Calculated properties

formula; space group; method; density of states effective mass for electrons [m_0]; N_C (300 K) [cm^-3]; CB1–CB2 separation [eV]; hole effective mass [m_0]; density-of-states mass m_d* for holes [m_0]; effective density of states at the valence band edge at 300 K [cm^-3]
Lu3TaO7; C2221; r2SCAN; 1.9; 6.4e+19; 0.08; 1.9; 2.0; 7.2e+19